DFT-r2SCAN predicts that CoGaGe (Pnma) has an ε″ (interband, 3 eV) of 13 and an ε″ (interband, 5 eV) of 16. r2SCAN+rVV10 predicts that ordered Hf$_{0.25}$Zr$_{0.75}$Bi (Pmmn) has an ε″ (interband, 0.5 eV) of 14, an ε″ (interband, 0.75 eV) of 25, an ε″ (interband, 1 eV) of 18, an ε″ (interband, 1.25 eV) of 15, an ε″ (interband, 1.5 eV) of 17 and an ε″ (interband, 2 eV) of 23.